First-principles data

aluminium nitride, Zr_Al–H_i, charge -1, Cs symmetry, local vibrational mode: the highest of 3, mainly a stretch of Zr-H by RPBE at r²SCAN's lattice -> harmonic frequency ω 1828 cm-1
Al3Nb (I4/mmm), interstitial O next to a vacancy of Nb, D022 structure by PBEsol + defect scattering theory (remark: not checked against measurements; only the initial slope, as a whole at.% may add far less) -> average residual resistivity per at.% over crystal directions, dilute limit 90.0 μΩ cm per at.%
alpha-aluminum(III) oxide, C_O–Zn_Al, charge 0, spin 1/2, about C1 symmetry, nucleus: O with 3 Al at 1.82 to 2.03 Å and 1 Zn at 2.11 Å, 2.55 Å from the atom with the most spin by DD-PBE0 on HSE06 geometries (remark: this charge is never the stable one) -> ¹⁷O A_iso -35.9 MHz, anisotropic ¹⁷O hyperfine coupling constant b (A∥ = a + 2b) -11.1 MHz, quadrupolar coupling constant χ of oxygen-17 1.82 MHz, net spin within the atom's Voronoi cell 0.066 electrons
carbon (Fd-3m), Mg_C–O_C, ground-state structure at each charge state q by DD-r²SCAN -> (2−/−) level relative to the valence band maximum 4.15 eV, ∂(ε(-1/-2) − E_VBM)/∂P 1 meV/GPa, ∂(E_CBM − ε(-1/-2))/∂P 5 meV/GPa
interstitial B at the coincidence interface of tetragonal MoSi2(110) with two sheets of graphene, one solute atom per 0.71 nm², matched at 4:13 surface cells, rotated by 13.9°, graphene strained by 2.1% and 1.8% by r²SCAN+rVV10 (remark: not checked against measurements; an idealized interface, with no sites tried inside the graphene) -> lowest segregation energy relative to an interstitial site in bulk MoSi2 (negative = favored) -1.46 eV
freestanding HfO2 membrane with (-111) faces and 6 cation layers, derived from the monoclinic P21/c polymorph, with 2 H2O taken up on each face, doped with 1 Al for Hf and 1 interstitial H per 44 Å² cell, dopants in the second cation layer by r²SCAN+rVV10 (remark: not checked against measurements) -> dopant-induced mean bond-vector change of cation layer 1 (layers counted from the face near the dopants) 0.10 Å, dopant-induced mean bond-vector change of cation layer 2 (layers counted from the face near the dopants) 0.22 Å, dopant-induced mean bond-vector change of cation layer 3 (layers counted from the face near the dopants) 0.05 Å, dopant-induced mean bond-vector change of cation layer 4 (layers counted from the face near the dopants) 0.01 Å, dopant-induced mean bond-vector change of cation layer 5 (layers counted from the face near the dopants) 0.00 Å, dopant-induced mean bond-vector change of cation layer 6 (layers counted from the face near the dopants) 0.00 Å
Hf(CH3O)(MeCp)(CH3) adsorbed on Si-terminated HfSi(210) (axes b < c < a) by rev-vdW-DF2 -> minimum bond length from adsorbed-species hafnium to surface silicon 2.67 Å, minimum Hf-Hf bond length between adsorbate and surface 3.30 Å, minimum bond length from adsorbed-species hydrogen to surface hafnium 2.27 Å, minimum bond length from adsorbed-species oxygen to surface hafnium 2.14 Å, r_max(Hf–C), adsorbate-internal bonds 2.57 Å, longest carbon-carbon bond length in the adsorbate 1.50 Å
amorphous Al2O3 on an amorphous SiO2 substrate, Al atom (bonded to 5 O at 1.74 to 1.90 Å; 2.5 Å from the defect's centre; 4.8 Å into the amorphous Al2O3 from the interface) at an O vacancy (charge +2; 3.7 Å into the amorphous Al2O3 from the interface) in a stack by HSE06 ΔSCF (remark: atoms' shifts narrowly missed their lab check; one small model of the interface; includes a wider rearrangement of the stack; the frozen core made Al's shifts 12% off in test molecules) -> Al 2p binding energy shift with respect to the same atom without the defect 1.80 eV
ordered In0.5Al0.5P (P-4m2), Zn_i defect, under the most favourable growth conditions for the dopant, Δμ_Zn = 0 eV relative to the elemental phase by r²SCAN with HSE06 band edges (remark: a lower state may be missing; not checked against measurements) -> E_form at the VBM (q = +2) -0.38 eV, E_form at the VBM (q = +1) 1.16 eV, E_form at the VBM (q = 0) 2.99 eV, energy of defect formation with the Fermi level at the gap centre 1.89 eV
β-Si3N4(0001) with NH2 and NH coverages of 6.0 and 6.0 nm⁻², etch step (*N)2(*NH)Hf(NH2) + HF(g) + H2O(g) → (*N)2(*NH)HfF + H2O(g) + NH3(g) (HF replacing NH2, with H2O as the proton's relay; Hf in place of the reacting Si atom; the site also has a dative bond to *NH), supercell cross-section 1.50 nm² by HSE06-D3(BJ)//r²SCAN+rVV10 (remark: not checked against measurements; a proton is already shared or passed in the adsorbed state) -> combined adsorption energy E_ads of both molecules in the pre-reaction complex (negative if favourable) -1.61 eV
amorphous Ga-Zn-O with Ga:Zn = 2:1, O atom (bonded to 3 Ga; 3.09 Å from the defect) at an O vacancy holding one H (charge -1; as H on metal; the missing O was bonded to 3 Ga; nearest metals Ga at 1.5 Å, Ga at 2.0 Å, Zn at 2.7 Å, Ga at 2.8 Å and Zn at 3.4 Å) by LAK on r²SCAN geometries (remark: such values missed their lab check; a learned potential made the glass; metals trap two of the electrons) -> ¹⁷O quadrupolar coupling constant C_Q 4.92 MHz
clean (110)-oriented GaAs surface, surface Ga atom (bonded to 3 As, and to O of the adsorbate; 0.5 Å below the adsorbate-free surface's top heavy atom) beside reacted H2O2 (split into H2O (on Ga) and O (on As and Ga)), surface concentration Γ = 0.74 nm⁻² by PBEsol ΔSCF on r²SCAN+rVV10 geometries (remark: its lab check passed, but had no case like this; other products may be lower) -> gallium 2p3/2 core-electron binding energy shift (ΔCEBE) from the same level in the substrate 0.09 eV
gaseous Hf(OMe)4(CO), name: carbonyltetramethoxohafnium by G0W0@ωB97X-D3(BJ)//ωB97X-D3(BJ) (remark: not checked against measurements) -> EB of occupied level 7 (numbered from the HOMO, degenerate levels grouped) 15.2 eV, EB of occupied level 8 (numbered from the HOMO, degenerate levels grouped) 15.2 eV, EB of occupied level 9 (numbered from the HOMO, degenerate levels grouped) 15.5 eV, EB of occupied level 10 (numbered from the HOMO, degenerate levels grouped) 17.1 eV, EB of occupied level 11 (numbered from the HOMO, degenerate levels grouped) 19.9 eV, EB of occupied level 12 (numbered from the HOMO, degenerate levels grouped) 21.7 eV
α-cristobalite SiO2(101) with 4.9 single silanols per nm², band of the Hf-O stretch of OH bonded to Hf (one mode per cell) at the reacting site after the step O-Hf(NEtMe)(OH)2* + H2O → O-Hf(OH)3* + HNEtMe (earlier: Hf(NEtMe)4 binds at O-H and loses NEtMe as HNEtMe, then H2O replaces the grafted group's NEtMe with OH, releasing HNEtMe (twice)), 1.6 nm² cell by PBEsol (remark: not checked against measurements; the product may have lower forms; rough, from few k-points) -> sum of the two in-plane components of the infrared intensity per cell 180 km/mol
gallium mononitride, Ir_Ga defect, charge -1, spin 3/2, about C3v symmetry, nucleus: N with 3 Ga at 1.90 to 1.91 Å and 1 Ir at 2.14 Å, 2.14 Å from the atom with the most spin, mean of 3 alike by r²SCAN on HSE06 geometries -> quadrupolar coupling constant CQ for nitrogen-14 0.11 MHz, net spin within the atom's Voronoi cell 0.180 electrons
amorphous InGaZnO_x (In/Ga/Zn molar ratio 5/1/6), In atom (bonded to 5 O; 3.44 Å from the defect) at interstitial H (charge +1; as a hydroxyl; nearest metals Zn at 2.4 Å, Ga at 2.6 Å, Zn at 2.6 Å, Zn at 2.7 Å and In at 2.8 Å) by r2SCAN (remark: not checked against measurements; a learned potential made the glass; without the cell's charged background, about 0.2 eV higher per unit of positive charge; with the core hole its sign may differ) -> In 1s BE shift (initial state only) vs. mean In BE of the defect-free film 0.01 eV, initial-state contribution to the In 1s binding energy shift, referenced to the same atom with no defect present 0.04 eV
gaseous MnCp(CO)(NH3), name: ammine(carbonyl)(cyclopentadienyl)manganese by binary-encounter-Bethe (BEB) theory on G0W0 levels//ωB97X-D3(BJ) (remark: not checked against measurements; a ground state's spin is unsure) -> Maxwellian-averaged ionization rate coefficient at an electron temperature of 2 eV 1.9e-15 m³/s, Maxwellian-averaged ionization rate coefficient at an electron temperature of 3 eV 9.3e-15 m³/s, Maxwellian-averaged ionization rate coefficient at an electron temperature of 5 eV 4.3e-14 m³/s, Maxwellian-averaged ionization rate coefficient at an electron temperature of 10 eV 1.8e-13 m³/s
ordered Hf0.5Zr0.5O2 (Pc), C_O–Sr_Hf, polar orthorhombic phase, Hf and Zr in alternate (001) planes, charge +1, spin 1/2, on the O site with 2 Hf and 2 Zr at a mean 2.19 Å, about C1 symmetry, nucleus: O with 1 C at 1.39 Å, 2 Hf at 2.18 to 2.34 Å and 1 Zr at 2.31 Å, 1.39 Å from the atom with the most spin by DD-PBE0 on HSE06 geometries (remark: this charge is never the stable one) -> ¹⁷O A_iso -10.0 MHz, anisotropic ¹⁷O hyperfine coupling constant b (A∥ = a + 2b) -14.6 MHz, quadrupolar coupling constant χ of oxygen-17 -6.65 MHz, net spin within the atom's Voronoi cell 0.087 electrons
molybdenum mononitride (Pnma), B at a vacancy trap on the Mo sublattice, B coordinated by 3 N, vacancy formation energy included, referenced to α-rhombohedral B and elemental Mo by r²SCAN+rVV10 on rescaled r²SCAN geometries (remark: not checked against measurements; the defect's cell may have distorted, which slightly raises its energy) -> solution energy without ZPE correction 1.85 eV
GaAlAs2 (P-4m2) with Si on 6.25% of the Al sites (6.8×10²⁰ cm⁻³), ordered alloy, periodic array of neutral dopants, at the undoped r2SCAN lattice, no spin-orbit coupling by r2SCAN (remark: not checked against measurements) -> doped-to-undoped band velocity ratio at the Fermi surface, corrected for supercell band folding 0.97, band-unfolding weight on the Fermi surface 94 %, Si band character at EF 3.8 %, replaced-atom character of the undoped band at the Fermi surface 0.9 %
reaction Ir(cod)(Cp)* → Ir(cod)* + (Cp)* on Ir(211) precovered with 7.7 NH per nm², 1.82 nm² cell, cod: 1,5-cyclooctadiene by optB88-vdW//rev-vdW-DF2 (remark: the same calculation in rev-vdW-DF2 missed its lab check on clean surfaces' barriers; an adsorbate's ring lies on the surface, and has nearly left its metal; a lower path may have been missed; DFT didn't follow the whole path) -> barrier height from the adsorbed reactant to the transition state 1.68 eV
isolated slab with 6 metal-atom layers built from bulk ferroelectric Pca21 HfO2 in the (111) orientation, polar c axis, 1 OH⁻ and 1 H⁺ on the positive and negative faces respectively, doping 2 Gd_Hf and 1 O vacancy per 45 Å², dopants at the negative-face surface cation layer by one-shot HSE06 on r²SCAN+rVV10 orbitals and geometries (remark: the same calculation in r2SCAN+rVV10 missed its lab check; includes a lasting rearrangement of the host; the doped film is only metastable with the dopants in the middle) -> E_seg relative to the slab center (negative favors segregation) -0.768 eV per Gd
a-HfO2 (6.7 OH/nm²), surface Hf atom (bonded to 6 O, and to Cl of the adsorbate; 3.1 Å below the adsorbate-free surface's top heavy atom) beside the adsorbed product of the step O-H* + O-HfCl3* → (O)2HfCl2* + HCl (earlier: HfCl4 binds at O-H and loses Cl as HCl), surface concentration Γ = 0.84 nm⁻² by r²SCAN on r²SCAN+rVV10 geometries (remark: one small patch, and a learned potential made the glass; the product may have lower forms) -> Q_Bader of Hf (ground state) 2.64 e, Bader charge on Hf in the core-hole state, including the charge of the hole 2.77 e
pristine Cu(111), one impact of a neutral 50 eV Ar atom, target at 0 K, bombarded at 30° to the normal, line of incidence 0.53 and 1.92 Å from two Cu atoms in the top surface plane by r²SCAN molecular dynamics (remark: one trajectory, not a mean) -> end-of-run kinetic energy of the non-escaping atoms at t = 538 fs 5.04 eV, change in potential energy ΔU at the end of the trajectory, t = 538 fs 7.12 eV, heat carried away to the surrounding material via damping during the entire 538 fs simulation 29.95 eV